Simulation summary

## YB4 (yttrium tetraboride) [P4/mbm], sulfur atom occupying a boron lattice site (S(B)) (site 2 of 3), 6.25% S
DFT-LDA results
electronic density of states near the Fermi level (within about 0.4 eV): 0.167 states/eV per atom

## Ti5Ta2Pd [Fmm2]
r2SCAN meta-GGA results
electronic density of states near the Fermi level (within about 0.4 eV): 1.249 states/eV per atom

## BaW3Se3 [P63/m]
vdW-DF-cx results
remark: doubtful: it includes the strain energy of another functional's geometry
formation energy per atom: -0.6 eV atom⁻¹

## Zr2MoGe2 [P4/mbm], Hf substituting for Zr, 1 in 12
r2SCAN+SOC results
remark: doubtful: it includes the strain energy of another functional's geometry
substitution energy E_sub: 0.2 eV

## Rh3InPbS2 [R-3m], neutral Pb vacancy, 28-atom cell
r2SCAN meta-GGA results
mean outward relaxation of the nearest neighbours around the defect: 0.128 angstrom
maximum host-atom displacement: 0.151 angstrom

## Sc2As [P4/nmm]
HISS+SOC results
electronic density of states near the Fermi level (within about 0.2 eV): 0.596 states/eV per atom

## MoAlN2 [P3m1]
MVS results
electronic density of states near the Fermi level (within about 0.2 eV): 0.737 states/eV per atom
mean Fermi speed: 2.299 10⁵ m/s

## Au4Ag2Li3 [C2/m]
HISS results
V/N: 17 Å^3/atom

## NbW2Mo4(100) surface [Fmmm], 6.3 Å film
HSE06 hybrid DFT results
electronic density of states near the Fermi level (within about 0.2 eV): 0.696 states/eV per atom

## AsSe2 [C2/m], ultrathin sheet, 1 layer
r2SCAN+D3(BJ) results
ionization energy: 5.2 eV

## chalcopyrite cadmium germanium diarsenide [I-42d], magnesium atom occupying a germanium lattice site (Mg(Ge)), 10% Mg
HSE06 hybrid DFT results
remark: doubtful
total magnetization of the cell: 2 Bohr magnetons

## ordered In0.2Al0.8P0.6Sb0.4(11-20) surface [R3m], 6.2 Å film
HSE06 hybrid DFT results
ionization energy: 5.6 eV

## CsCl-type LaAg [Pm-3m]
AM05 results
electronic density of states near the Fermi level (within about 0.4 eV): 1.133 states/eV per atom

## Pt5HgAl2 [Cmmm]
DFT (PBEsol) results
theoretical energy gap: 0.0 eV

## HfSeTe [P-3m1], ultrathin sheet, 1 layer
r2SCAN+D3(BJ) results
mean nearest-neighbor separation: 2.738 angstrom
vertical height h between the lowest and highest atoms: 3.280 angstrom
a-axis lattice constant: 3.867 angstrom

## Tb2Co2Al(100) surface [Immm], 8.1 Å film
DFT (PBEsol) results
electronic density of states near the Fermi level (within about 0.2 eV): 3.189 states/eV per atom
near-EF spin polarization: -79.20 %
highest spin magnetic moment among all atomic sites: 5.938 Bohr magnetons